## C11b PdTi2, Au substituting for Ti, substitution level 1/18
r2SCAN+SOC results
energy of substitution: 0.4 eV

## Ca2ScTaO6 (Fm-3m)
DFT (LDA) results
theoretical band gap: 3.1 eV